Simulation summary

the aqueous cleavage of the Si-O bond of SiF2-O in the ring SiF2O(SiH2O)4 (a cluster model of SiO2) by HF, 3 further explicit waters, etchant at 1 mol/L, associative path | ωB97M-V/SMD//B3LYP-D4 (remark: this method missed its lab check) | ΔG_RC relative to isolated reactants (T = 25 °C): 23.3 kJ mol⁻¹ | relative Gibbs energy of TS1 (Si-F bond forming and H transfer, 25 °C, separated reactants taken as zero): 36.0 kJ mol⁻¹ | ΔG(INT) vs. separated reactants (adduct, 25 °C): 17.3 kJ mol⁻¹ | free-energy change from the separated reactants to the second transition state (Si–O bond scission accompanied by hydrogen transfer) at 25 °C: 42.0 kJ mol⁻¹ | G(product complex) − G(separated reactants) at 25 °C: 28.8 kJ mol⁻¹
the reaction Mo((CH3)3CN)2(N(CH3)2)* → Mo((CH3)3CN)2* + N(CH3)2* on Si-terminated hexagonal MoSi2(10-11) | optB88-vdW//rev-vdW-DF2 (remark: the same calculation in rev-vdW-DF2 missed its lab check) | forward activation barrier from the adsorbed reactant: 0.27 eV
As on Ga's site with added H near the interface of Al2O3 on As-terminated In0.5Ga0.5As(001), 8.3 Å deep in In0.5Ga0.5As, interface 1, top As-terminated In0.5Ga0.5As(001)/Al2O3 interface | HISS (remark: one site in one model; not checked against measurements) | detachment energy of hydrogen as a free atom, with the charge state staying at 0: 1.81 eV
bare TiN(100), O atom (bonded to H and C, and to Ti of the surface; donating an H bond to N) of intact adsorbed iPrOH, coverage 0.86 per nm² | r2SCAN+rVV10 | r(O-H): 0.97 Å | r(O-C): 1.45 Å | interatomic distance of the O-Ti bond (adsorbate to substrate): 2.28 Å | H-to-acceptor separation in the H bond donated to nitrogen: 2.20 Å | height above the topmost non-hydrogen atom of the adsorbate-free surface: 2.2 Å
cubic diindium trioxide, Mg_In defect, charge -1, on the In site with 6 O at 2.18 Å, atom: O with 3 In at 2.11 to 2.20 Å and 1 Mg at 2.15 Å, 2.1 Å from the defect | PBEsol ΔSCF on r2SCAN geometries (remark: such values missed their lab check) | O 1s binding energy shift with respect to the pristine bulk: -0.66 eV
the gas-phase dissociative electron attachment e⁻ + SiF2(NMe2) → SiF2 + NMe2⁻ | PBE0-D3(BJ)//ωB97X-D3(BJ) (remark: not checked against measurements) | thermochemical threshold at 0 K: 1.72 eV
elemental ruthenium (P6_3/mmc), (30-34) face, unreconstructed stepped surface, (10-11) terraces with closely spaced top two planes, PBEsol minimum-energy edge termination with 7-fold coordinated Ru as its least coordinated atom | PBEsol (remark: not checked against measurements) | vacuum work function: 4.90 eV [measured: Ru (hcp, P63/mmc): work function = 4.52 eV (photoelectric)]
Ir(111) substrate with a pseudomorphic Re coating | r2SCAN+rVV10 (remark: this method missed its lab check on wetting) | ΔE_f (ML 1) per atom vs. unstrained bulk metal, negative for wetting: 0.09 eV | formation energy per atom of monolayer 2 relative to the unstrained bulk metal: -0.19 eV | formation energy per atom of monolayer 3 relative to the unstrained bulk metal: -0.04 eV | areal energy cost of depositing the first monolayer from the bulk metal (negative if favorable): 0.21 J/m2 | first-layer binding energy per atom with respect to isolated gas-phase atoms (positive if bound): 7.87 eV | energy cost per atom of placing the first monolayer in the second layer, with the substrate's top layer above it: -0.77 eV
amorphous In-Ga-Zn-O (In:Ga:Zn = 2:3:1), H atom (neighbours In at 1.80 Å (which has 4 O), Zn at 1.92 Å (4 O); nearest O at 2.66 and 2.70 Å) at an O vacancy holding one H (charge 0; as H on metal; the missing O was bonded to 1 In, 1 Ga and 1 Zn; nearest metals In at 1.9 Å, Zn at 2.1 Å, Ga at 2.3 Å, In at 3.3 Å and In at 3.4 Å) | LAK on r2SCAN geometries (remark: not checked against measurements; a learned potential made the glass; it may ionize in a larger cell; this form is never the stable one in HSE06) | A_iso(¹H): 198 MHz | ¹H hyperfine coupling tensor principal component (smallest in magnitude): 194 MHz | ¹H hyperfine interaction along the principal axis of second-strongest coupling: 195 MHz | A_max(¹H) (hyperfine principal value of largest magnitude): 205 MHz
CdF2(111), reaction Cd* + F* + SiCl4(g) → CdCl* + SiFCl3(g) at a top Cd atom (originally bonded to 7 F), 1.50 nm² cell | RPBE//r2SCAN+rVV10 (remark: not checked against measurements) | reaction energy of the ligand uptake step: -0.98 eV
a shorted capacitor of tetragonal (P4mm) BaTiO3 (001) between RuO2-ended SrRuO3(001) electrodes, 17 cation planes thick, ending in BaO, cubic perovskite SrRuO3 strained to fit the film, abrupt single-domain model, with Ca in place of all the outermost cations at its top interface, polarized away from the top interface, planes counted from the interface that the polarization points away from | r2SCAN+rVV10 (remark: not checked against measurements) | out-of-plane component of the cation–anion relative polar displacement for cation layer 13: 0.07 Å | out-of-plane component of the cation–anion relative polar displacement for cation layer 14: 0.09 Å | out-of-plane component of the cation–anion relative polar displacement for cation layer 15: 0.07 Å | out-of-plane component of the cation–anion relative polar displacement for cation layer 16: 0.08 Å | out-of-plane component of the cation–anion relative polar displacement for cation layer 17: 0.10 Å
InGaZnO4 (amorphous, quench rate = 270 K/ps), O atom (bonded to 1 In, 1 Ga and 1 Zn; 2.79 Å from the defect) at interstitial H (charge +1; as a hydroxyl; nearest metals Zn at 2.4 Å, In at 2.6 Å, Ga at 2.6 Å, In at 2.8 Å and In at 2.9 Å) | LAK on r2SCAN geometries (remark: such values missed their lab check; a learned potential made the glass) | ¹⁷O quadrupole coupling C_Q (eQV_zz/h): 5.11 MHz
Al3Y (P6_3/mmc), Al_i defect | RPBE + transition-state theory with r2SCAN vibrations (remark: the same calculation in r2SCAN missed its lab check on diffusion in compounds) | log10 of the defect diffusion coefficient along the c axis in cm²/s at 300 °C: -5.0
homogeneous gas-phase silylation step TaBr5 + SiH4 → Ta(SiH3)Br4 + HBr | PBE0-D3(BJ)//ωB97X-D3(BJ) (remark: not checked against measurements) | enthalpic barrier at 298 K from infinitely separated reactants along the singlet reaction path: 117.9 kJ mol⁻¹
bare NiSi(010), in the setting Pnma, whose b is the shortest axis, Al atom (bonded to 2 C and Cl, and to 2 Ni of the surface) of intact adsorbed AlMe2Cl, coverage 0.89 per nm² | PBEsol ΔSCF on r2SCAN+rVV10 geometries (remark: its lab check passed, but had no case like this; the thin slab distorts; the surface is metastable, as it has a lower form; its calibration, in a metal, may not carry over; at best metastable, as a reacted form is lower) | Al 2p3/2 core-level binding energy relative to E_F (calibrated against one experimental peak): 73.16 eV
HCHO on fluorinated α-Al2O3(0001) with 15.3 bridging F/nm², non-dissociative adsorption, θ = 0.73 nm⁻² | ωB97M-V//r2SCAN+rVV10 (remark: not checked against measurements) | adsorption energy, defined as E(adsorbate/surface) − E(surface) − E(free adsorbate): -0.20 eV